Formula; Space group; System; Functional; Remark; Result
amorphous HfO₂ on an amorphous Al₂O₃ substrate; -; "interstitial H (charge -1; 4.2 Å into the amorphous HfO2 from the interface; nearest its centre are H at 0.0 Å, Hf at 2.0 Å and Hf at 2.0 Å) in a stack"; PBEsol on HSE06 geometries; "atoms' shifts narrowly missed their lab check; one small model of the interface; includes a wider rearrangement of the stack"; "initial-state O 1s binding-energy shift caused by the defect (one atom 2.8 Å from the defect's centre) -0.07 eV; initial-state O 1s binding-energy shift caused by the defect (one atom 3.1 Å from the defect's centre, the lower in value of 2 sorts there) 0.02 eV; initial-state O 1s binding-energy shift caused by the defect (one atom 3.1 Å from the defect's centre, the higher in value of 2 sorts there) 0.15 eV; initial-state Hf 4f binding-energy shift caused by the defect (one atom 3.1 Å from the defect's centre, the lower in value of 2 sorts there) -0.16 eV; initial-state Hf 4f binding-energy shift caused by the defect (one atom 3.1 Å from the defect's centre, the higher in value of 2 sorts there) 0.13 eV; initial-state Hf 4f binding-energy shift caused by the defect (one atom 3.3 Å from the defect's centre) 0.00 eV"
In-Ga-Zn oxide (amorphous, 1:1:2 metal atomic ratio); -; "Ga atom (bonded to 3 O and 1 H; to 4 O without the defect; 1.76 Å from the defect) at an O vacancy holding one H (charge +1; as H on metal; the missing O was bonded to 2 Ga and 1 Zn; nearest metals Ga at 1.8 Å, Ga at 2.1 Å, Ga at 3.2 Å, Zn at 3.4 Å and Zn at 3.4 Å)"; HSE06 on r2SCAN geometries; "such values missed their lab check; a learned potential made the glass; includes a lasting rearrangement of the glass"; quadrupole coupling C_Q of ⁷¹Ga 25.9 MHz
SiH₃SiH₂* decomposition to SiH₃* + SiH₂* on an Si-terminated MnP-type RhSi(011) slab with axes labelled so that b < a < c; -; -; harmonic transition-state theory on rev-vdW-DF2; "this method missed its lab check on barriers; the saddle has no imaginary mode on a rigid slab; the saddle is mainly another motion than the bond's breaking"; log10 of the backward rate constant in s⁻¹ (300 °C, per site at unit coverages) 3.8
gas-phase reaction Cu(hfac)2(thf) → Cu(hfac)2 + THF; -; hfac: hexafluoroacetylacetonato, thf: tetrahydrofuran; a collision-limit estimate on r2SCAN-D4//PBE0-D3(BJ); "not checked against measurements; at the collision or kT/h limit"; log10 of an upper bound on the high-pressure rate constant in s⁻¹ (300 °C) 13.1
In-Ga-Zn oxide (amorphous, 2:2:1 metal atomic ratio); -; Ga atom (bonded to 4 O at 1.82 to 1.89 Å) (the higher in coupling of 2 such), quenched structure 4, no defects; r2SCAN with semicore states; "such values missed their lab check; a learned potential made the glass"; quadrupole coupling C_Q of ⁷¹Ga 27.4 MHz
non-crystalline Al₂O₃ carrying 7.2 OH per nm² of surface; -; "C atom (bonded to 3 H and Si; one of 3 alike) of intact adsorbed SiMe3(OEt), 0.90 nm⁻² coverage"; PBEsol ΔSCF on r2SCAN+rVV10 geometries; "not checked against measurements; one small patch, and a learned potential made the glass; the surface is metastable, as it has a lower form"; core-level C 1s binding-energy shift (relative to C bonded to 3 H and Si in gaseous SiMe3(OEt)) -0.05 eV
vanadium silicide VSi₂; P6₂22; off-center N on Si's site; PBEsol + defect scattering theory; "not checked against measurements; only the initial slope, as a whole at.% may add far less"; residual resistivity in the dilute limit (averaged over directions) 60.7 μΩ cm per at.%
hydrogen-terminated silicon (110) surface with one H on each topmost atom; -; recoil ejection of SiH from the surface, center-of-mass impulse on SiH along the outward normal, with its Si atom 1.22 Å below the highest atom and 3 Si-Si bonds to the substrate, cell area 1.25 nm², T = 0 K; r2SCAN meta-GGA; this method missed its lab check on differences between elements' cohesive energies; frozen-atom removal energy (to take neutral SiH far away with every atom frozen) 7.30 eV
threefold-coordinated Si atom with one dangling bond and three Si neighbours, near the interface between Al₂O₃ and Si(001); -; 0.9 Å beneath the top (001) surface of Si in contact with Al₂O₃, interface 1; HSE06 hybrid DFT; "one site in one model; shallow levels aren't counted"; "stable charge with the Fermi level at the VBM of Si 1 e; stable charge with the Fermi level at the CBM of Si -1 e"
hydroxylated (111) facet of bixbyite-structured In₂O₃ with 3.4 bridged OH groups/nm²; -; "band of the rock of CH3 bonded to Si (the highest in wavenumber of 3 such; 3 modes per cell) at the reacting site after the step O-H* + SiMe3(NMe2) → O-SiMe3* + HNMe2, 1.8 nm² surface cell"; rev-vdW-DF2; "not checked against measurements; the product may have lower forms"; infrared intensity (per cell, field normal to the surface) 9.5 km/mol
Al₃Sc intermetallic; Pm-3m; Ni on Al's site at the antiphase boundary on (111), displacement vector 1/2[1-10], relative to its bulk site; PBEsol on rescaled r2SCAN geometries (VASP); not checked against measurements; "site energy (1.1 Å from the fault's middle, beside 8 Al and 4 Sc) 0.277 eV; site energy (1.1 Å from the fault's middle, beside 9 Al and 3 Sc) 0.127 eV"
the gas-phase reaction Ir(hfac)(CO)2 → Ir(hfac)(CO) + CO; -; hfac: hexafluoroacetylacetonate; PBE0-D3(BJ); not checked against measurements; "reaction enthalpy at 298 K 302.7 kJ/mol; reaction entropy at 298 K and 1 bar 164 J/(mol K)"
ionizing electron–AsH₂(NH₂) collision producing AsH₂ + NH₂⁺ + 2e in the gas phase; -; -; ωB97M-V//ωB97X-D3(BJ); not checked against measurements; thermochemical threshold energy at 0 K 13.80 eV
wurtzite AlN with Er on 16.7% of the cation sites; -; stress-free, one quasi-random Al40Er8N48 cell; DFT-LDA; the same calculation in r2SCAN+rVV10 missed its lab check; "optical permittivity perpendicular to c 5.04; optical permittivity along c 5.21"
non-crystalline Si₃N₄ with 4.3 surface NH₂ and 4.3 surface NH per square nanometer; -; "reaction Si(nBu)(OH)3 → C4H11O3Si* + H* (by O-H scission, opening one of the surface's Si-N bonds; Si(nBu)(OH)3 = butyltrihydroxysilane), surface cell area 1.16 nm², p = 10 Pa"; transition-state theory on ωB97M-V//r2SCAN+rVV10; "r2SCAN+rVV10 missed its lab check on sticking probabilities; crowded by its periodic images; its edge-sharing tetrahedra may be unusually reactive; one patch of a glass that a learned potential made; the product can fall back, so it assumes a further step that takes 1 s; the slab has a lower form"; "log10 of the net rate per site in s⁻¹, ignoring competing reactions (150 °C) -0.8; log10 of the net rate per site in s⁻¹, ignoring competing reactions (250 °C) -1.2; log10 of the net rate per site in s⁻¹, ignoring competing reactions (350 °C) -1.9; log10 of the net rate per site in s⁻¹, ignoring competing reactions (450 °C) -3.7"
zinc blende GaN doped with 41.7% In on the cation sites; -; σ = 0, single SQS configuration, Ga₂₈In₂₀N₄₈; DFT (PBEsol); not checked against measurements; lattice constant a 4.698 Å
amorphous In-Ga-Zn oxide (In:Ga:Zn = 5:1:6); -; O atom (bonded to 2 In and 2 Zn at 1.97 to 2.41 Å), defect-free, quenched sample 4; r2SCAN with semicore states; "such values missed their lab check; a learned potential made the glass"; quadrupole coupling C_Q of ¹⁷O 3.31 MHz
H-transfer step from adsorbed CH₃CH₂CH₃ to the Ir(211) surface, CH₃CH₂CH₃* → CH₃CH₂CH₂* + H*; -; -; RPBE//rev-vdW-DF2; the reactant is unbound in this method, so this means little; activation barrier from the adsorbed reactant 0.44 eV
gaseous Ru(EtCp)Et(CO); -; name: carbonyl(ethyl)(ethylcyclopentadienyl)ruthenium; ωB97X-D3(BJ); -; "shortest Ru-C distance (center to ligand) 1.855 Å; longest Ru-C distance (center to ligand) 2.231 Å; C-Ru-C angle 92 degrees; smallest C-Ru-EtCp angle 128 degrees; largest C-Ru-EtCp angle 129 degrees"
InGaZnO₄ (amorphous); -; "Zn atom (bonded to 4 O; 2.71 Å from the defect) at an O vacancy (charge 0; the missing O was bonded to 1 Ga and 2 Zn; nearest metals Zn at 1.6 Å, Ga at 1.7 Å, Zn at 1.8 Å, Zn at 2.7 Å and Zn at 3.3 Å)"; r2SCAN meta-GGA; "such values missed their lab check; a learned potential made the glass"; "quadrupole coupling C_Q of ⁶⁷Zn 10.8 MHz; field-gradient asymmetry η 0.17"
clean nickel (111) surface; -; ordered monolayer of the thiol C4H10S (R-SH → RS* + ½ H2, R = butyl), coverage 3.85 molecules nm⁻², 1 per surface cell; rev-vdW-DF2; "this kind of calculation missed its lab check; such changes were mostly too negative"; change in work function on coating -1.91 eV
one antimony atom incorporated on the cobalt sublattice of CoSi₂ at 3.8 Å below the silicon-terminated (111) face; -; -; r2SCAN+rVV10 on rescaled rev-vdW-DF2 geometries; "the same calculation in rev-vdW-DF2 missed its lab check on pure metals; the thin clean slab is slightly more stable with its upper planes slid; metastable, as a structure with a displaced host atom lies lower"; substitution energy (Sb taken from gaseous SbH3 minus 3/2 H2, Co returned to ferromagnetic solid Co) 2.37 eV
Gd-doped tetragonal (P42/nmc) ZrO₂ with Gd on 18.8% of cation sites and compensating vacancies on 4.69% of O sites; -; σ = 0, single SQS configuration, Zr₂₆Gd₆O₆₁; r2SCAN+rVV10; "not checked against measurements; nearer to cubic than to tetragonal; 4f levels left out"; computed band gap (counting any defect levels) 4.26 eV
neutral Rb atom interacting with a neutral Rh atom in vacuum; -; lowest state found, head-on (180° c.m. scattering), c.m. energies; scalar-relativistic Hartree-Fock; not checked against measurements; distance of closest approach (at 3000 eV) 0.4693 Å